HSE06 predicts that a La substitutional on Zr complexed with a Ga substitutional on Hf in HZO (Pc) (polar orthorhombic phase, Hf and Zr in alternate (001) planes, charge -1, spin 1/2, about C1 symmetry, nucleus: O with 2 Zr at 2.05 to 2.16 Å and 1 Hf at 2.13 Å, 2.68 Å from the atom with the most spin) (remark: this charge is never the stable one) has a ¹⁷O A-tensor eigenvalue of smallest magnitude of 0.59 MHz, a principal component of A(¹⁷O) with the second-largest magnitude of 0.67 MHz, a largest-magnitude principal value of the ¹⁷O hyperfine tensor of -8.46 MHz and a core-polarization contribution to the ¹⁷O isotropic hyperfine coupling constant of 2.35 MHz. HSE06 predicts that a Hf substitutional on Ga complexed with a Fe substitutional on Ga in beta-gallium oxide (C2/m) (charge +1, spin 5/2, on the Ga site with 6 O at a mean 2.00 Å and the Ga site with 6 O at a mean 2.00 Å, about C1 symmetry, nucleus: O with 1 Ga at 1.85 Å, 1 Fe at 2.01 Å and 1 Hf at 2.01 Å, 2.01 Å from the atom with the most spin) has a ¹⁷O A-tensor eigenvalue of smallest magnitude of -9.20 MHz, a principal component of A(¹⁷O) with the second-largest magnitude of -10.3 MHz, a largest-magnitude principal value of the ¹⁷O hyperfine tensor of -16.4 MHz and a core-polarization contribution to the ¹⁷O isotropic hyperfine coupling constant of 2.61 MHz. HSE06 predicts that a Si substitutional on Zr complexed with an Al substitutional on Zr in baddeleyite (zirconia) (charge 0, spin 1/2, about C1 symmetry, nucleus: O with 4 Zr at 2.14 to 2.36 Å, 2.51 Å from the atom with the most spin) (remark: a lower, rearranged state exists) has a ¹⁷O A-tensor eigenvalue of smallest magnitude of -6.49 MHz, a principal component of A(¹⁷O) with the second-largest magnitude of -6.62 MHz, a largest-magnitude principal value of the ¹⁷O hyperfine tensor of -25.5 MHz and a core-polarization contribution to the ¹⁷O isotropic hyperfine coupling constant of 5.04 MHz. HSE06 gives N on O's site next to a vacancy of Al in theta-Al2O3 (C2/m) (charge +1, spin 1/2, on the Al site with 4 O at a mean 1.77 Å and the O site with 3 Al at a mean 1.83 Å, about C1 symmetry, nucleus: O with 4 Al at 1.87 to 2.00 Å, 2.34 Å from the atom with the most spin) a ¹⁷O A-tensor eigenvalue of smallest magnitude of -6.87 MHz, a principal component of A(¹⁷O) with the second-largest magnitude of -6.99 MHz, a largest-magnitude principal value of the ¹⁷O hyperfine tensor of -20.1 MHz and a core-polarization contribution to the ¹⁷O isotropic hyperfine coupling constant of 3.10 MHz. HSE06 gives the O vacancy complexed with a Zr substitutional on Hf in ferroelectric orthorhombic hafnium oxide (charge -1, spin 1/2, on the O site with 4 Hf at a mean 2.18 Å, about C1 symmetry, nucleus: O with 3 Hf at 2.11 to 2.22 Å and 1 Zr at 2.16 Å, 2.16 Å from the atom with the most spin) (remark: the electron may be partly the host's own) a ¹⁷O A-tensor eigenvalue of smallest magnitude of -0.60 MHz, a principal component of A(¹⁷O) with the second-largest magnitude of -0.73 MHz, a largest-magnitude principal value of the ¹⁷O hyperfine tensor of -8.57 MHz and a core-polarization contribution to the ¹⁷O isotropic hyperfine coupling constant of 0.83 MHz.